{"formula": "bare (110) face of InAs", "case": "W atom (in F5W; bonded to 5 F, and to As of the surface) of the adsorbed product of the step WF6 → WF5* + F*, surface coverage 0.64 nm⁻²", "xc": "HSE06 ΔSCF on r2SCAN+rVV10 geometries", "remark": "not checked against measurements; the product may have lower forms; less sure, as electrons probably drifted into a level that the hole pulls down; less sure for a transition metal in a compound", "core-level W 4f7/2 binding-energy shift (relative to W bonded to 6 F in gaseous WF6) [eV]": -6.02}
{"formula": "glassy La2Hf2O7", "case": "reaction La-O + NH3 → La-NH2 + H-O of one molecule with one La-O bond, arithmetic mean across 3 typical bonds", "xc": "r2SCAN on r2SCAN+rVV10 geometries", "remark": "the same calculation in r2SCAN+rVV10 missed its lab check on reaction energies; a learned potential made the glass; the search is unsure in glasses with a metal; at some sites the attacked bond doesn't fully break; at some sites it includes a lasting rearrangement of the glass; at some sites the energy may include a settling of the glass", "reaction energy (from the free gas and the empty glass, negative if favourable) [eV]": 1.44}
{"formula": "beta-Ga2O3", "case": "rhenium substituting for gallium, gallium site having 6 oxygen neighbours, mean distance 2.00 Å, excess of spin-up over spin-down worth 0 μB at charge +4 and 1 μB at charge +3, charge +4 relaxed to a metastable form", "xc": "HISS", "remark": "the carrier changes its orbital on the way; from an extrapolated curve; such barriers missed their lab check, and real ones can be far lower", "classical capture barrier from the configuration-coordinate curves (electron capture at charge +4) [eV]": 2.19}
{"formula": "H at the coincidence interface of Cu(111) with Mo(110)", "case": "one solute atom per 1.11 nm², matched at 10:8 surface cells, rotated by 5.3°, Mo strained by 0.3% and -1.7%", "xc": "r2SCAN", "remark": "this method missed its lab check; an idealized interface, with no sites tried inside the Mo; the conductor would break within itself first", "Rice-Wang change in the work of separation per solute atom (negative if embrittling) (solute on the Cu fracture surface) [eV]": -0.35, "change in the work of separation per area (solute on the Cu fracture surface) [J/m²]": -0.05}
{"formula": "Mo(110)/wz-Al0.67Sc0.33N(0001)/Mo(110) heterostructure under short-circuit conditions", "case": "8 cation planes thick, ordered alloy with zigzag chains of the rarer cation, bcc Mo strained to fit the film, abrupt single-domain model, with Sc in place of all the outermost cations at its top interface, polarized away from the top interface", "xc": "PBEsol on r2SCAN+rVV10 geometries", "remark": "the same calculation in HSE06 missed its lab check; carriers spilled into the film in r2SCAN+rVV10, so barriers and fields reflect a pinned band edge, not the interface", "electron barrier (interface that the polarization points away from) [eV]": -0.45, "electron barrier (interface that the polarization points toward) [eV]": 1.35, "hole barrier (interface that the polarization points away from) [eV]": 3.44, "hole barrier (interface that the polarization points toward) [eV]": 1.64}
{"formula": "ordered Hf0.5Zr0.5O2", "sg": "Pc, no. 7", "case": "silicon substituting for hafnium complexed with aluminum substituting for zirconium, alloy with ordered site occupancies, energetically preferred defect structure taken separately for each charge", "xc": "r2SCAN", "remark": "not checked against measurements", "relaxation volume (charge -1, Fermi level at the valence band top) [Å³]": -5.9, "relaxation volume (charge -1, Fermi level at the conduction band bottom) [Å³]": -8.0, "slope of the formation energy with tensile biaxial strain in the (001) plane (charge -1, Fermi level at the valence band top) [meV/%]": 100, "slope of the formation energy with tensile strain under uniaxial stress along [100] (charge -1, Fermi level at the valence band top) [meV/%]": -68}
{"formula": "perovskite CaTiO3 with 4 Na for Ca and 4 Ta for Ti in 8 formula units", "case": "one quasi-random cell, stress-free, space group P1, pseudocubic axes a ≤ b ≤ c, single domain at 0 K and fixed strain", "xc": "LDA", "remark": "the same calculation in r2SCAN+rVV10 missed its lab check; the perovskite cell's tilts and polarity may come from its cation order; the cell is polar, so this may be a frozen ferroelectric's response; r2SCAN+rVV10 overestimates undoped CaTiO3's permittivity", "permittivity between fields of ±1 MV/cm (along a)": 89.1, "polarization induced by 1 MV/cm (along a, in the stiffer sense) [μC/cm²]": 7.59, "energy density stored at 1 MV/cm (along a, in the stiffer sense) [J/cm³]": 3.71, "polarization induced by 1 MV/cm (along a, in the softer sense) [μC/cm²]": 8.00, "energy density stored at 1 MV/cm (along a, in the softer sense) [J/cm³]": 3.96}
{"formula": "glassy Si2N2O", "case": "reaction Si-O + H2S → Si-SH + H-O of one molecule with one Si-O bond, lowest among the bonds of this kind examined", "xc": "r2SCAN+rVV10", "remark": "this method missed its lab check on reaction energies; a learned potential made the glass; the attacked bond doesn't fully break", "reaction energy (from the free gas and the empty glass, negative if favourable) [eV]": -0.05}
{"formula": "amorphous phase of In-Ga-Zn-O with 1:4:1 cation stoichiometry", "case": "Ga atom (bonded to 4 O at 1.84 to 1.89 Å), pristine structure from quench run 5", "xc": "HSE06 on r2SCAN geometries", "remark": "such values missed their lab check; a learned potential made the glass", "quadrupole coupling C_Q of ⁷¹Ga [MHz]": -13.2}
{"formula": "GaN", "case": "missing gallium atom complexed with zinc substituting for gallium, net magnetization 2 μB (q = 0), 3 μB (q = -1), metastable geometry for q = 0", "xc": "HISS", "remark": "the same atoms are lower as another defect; may be a broken-symmetry spin state; the spin is unsure; such values missed their lab check", "vertical emission energy if radiative (electron capture at charge 0) [eV]": 1.80, "vertical photoionization energy (electron release from charge -1) [eV]": 3.17, "vertical emission energy if radiative (hole capture at charge -1) [eV]": 0.89, "vertical photoionization energy (hole release from charge 0) [eV]": 2.26}
{"formula": "interstitial C near the interface between nitrided SiO2 and the polar faces of 4H-SiC", "case": "5.5 Å into the amorphous SiO2 from interface 1, the Si face, (0001), of 4H-SiC against nitrided SiO2, bonded to 1 O + 1 Si at charge +2, bonded to 1 O + 2 Si at charge -1", "xc": "r2SCAN", "remark": "one site in one model; one charge is only metastable; includes a wider rearrangement of the stack; the defect moves or rebonds away from this site; the same calculation in HSE06 missed its lab check", "transition level above valence band of 4H-SiC (0/-1) [eV]": 2.92}
{"formula": "baddeleyite (ZrO2)", "case": "lanthanum substituting for zirconium complexed with chlorine substituting for oxygen, charge +1, spin 1/2, on the O site with 3 Zr at a mean 2.09 Å, about C1 symmetry, nucleus: O with 3 Zr at 2.22 to 2.32 Å and 1 Cl at 2.35 Å, with the most spin", "xc": "r2SCAN on HSE06 geometries", "remark": "this charge is never the stable one", "quadrupole coupling eQVzz/h of ¹⁷O [MHz]": -11.5, "net spin on the atom (in its Voronoi cell) [electrons]": 0.699}
{"formula": "θ-TaN(0001), with a full layer of NH in the places of the next N", "case": "reaction N-Ta(NMe2)4* + N → N-Ta(NMe2)3(NMeCH2)* + NH (hydrogen abstraction by a radical; following N-H* + Ta(NMe2)5 → N-Ta(NMe2)4* + HNMe2; the grafted Ta is bonded to one N of the surface), 0.89 nm² cell", "xc": "r2SCAN+rVV10", "remark": "its electronic state is in doubt", "zero-point correction to the transition-state energy (relative to the separated reactants) [eV]": -0.16, "zero-point correction to the adsorption energy before reaction [eV]": 0.02, "zero-point correction to the reaction energy (from the separated reactants to the separated products) [eV]": -0.14}
{"formula": "CH2OH on Cp-precovered Ru(0001) (1.9 Cp/nm²)", "case": "1.59 nm² surface supercell", "xc": "r2SCAN+rVV10//rev-vdW-DF2", "remark": "the same calculation in rev-vdW-DF2 missed its lab check on clean surfaces; the clean surface's cell may differ in width", "change in adsorption energy from the clean surface (positive if weaker) [eV]": 0.19}
{"formula": "m-HfO2", "case": "tantalum substituting for hafnium complexed with tin substituting for hafnium, most stable geometry for each charge state", "xc": "DD-r2SCAN", "remark": "not checked against measurements", "lowest principal value of the elastic dipole (positive if it expands the crystal) (charge +1, Fermi level at the valence band top) [eV]": -9.2, "middle principal value of the elastic dipole (positive if it expands the crystal) (charge +1, Fermi level at the valence band top) [eV]": -6.2, "highest principal value of the elastic dipole (positive if it expands the crystal) (charge +1, Fermi level at the valence band top) [eV]": -0.2}
{"formula": "bare wurtzite ZnO(10-10) surface", "case": "N atom (in C4H12NSi; bonded to 2 C and Si, and to Zn of the surface) of the adsorbed product of the step SiH2(NEt2)2 → SiH2(NEt2)* + NEt2*, surface coverage 0.75 nm⁻²", "xc": "r2SCAN on r2SCAN+rVV10 geometries", "remark": "the product may have lower forms", "Bader charge of N (ground state) [e]": -1.49, "Bader charge of N (with the core hole, counting its charge) [e]": -1.32, "adsorbate's gain of Bader electrons with the core hole (which overstates the charge transfer)": 0.22}